DFT results

At the r²SCAN on HSE06 geometries level, interstitial Os in diamond cubic Si in Fd-3m (charge -1, spin 1/2, about D2d symmetry, nucleus: Si with 4 Si at 2.35 to 2.38 Å and 1 Os at 2.70 Å, 2.7 Å from the atom with the most spin, mean of 4 alike) (remark: rough, as it's sensitive to the k-mesh; the isotropic part lacks core polarization) shows an A_iso(²⁹Si) of 12.8 MHz and a ²⁹Si anisotropic hyperfine parameter b (with A∥ = a + 2b) of 0.65 MHz.